[optB88-vdW//rev-vdW-DF2] TiSi (111) surface in Pnma, outer planes as cut: Si/Ti/Ti/Si at depths of 0.0/0.3/0.5/0.8 Å, axes: 6.5 × 3.6 × 5.0 Å (remark: not checked against measurements): surface energy per unit area = 2.3 J/m^2
[ωB97M-V//r2SCAN+rVV10] H-covered Si(100)-(2×1) at 1 ML (one H per dimer atom), reaction Si-H* + AlEt3 → Si-AlEt2* + C2H6 (ligand exchange on a hydrogen-ended surface), surface supercell of 1.18 nm² (remark: not checked against measurements): E_a (relative to the adsorbed state) = 1.13 eV, apparent activation energy (TS relative to the separated reactants) = 0.34 eV, barrier for the back reaction of the adsorbed products = 1.55 eV, overall barrier height, largest energy difference between any state and a later, higher one, counting desorption = 1.13 eV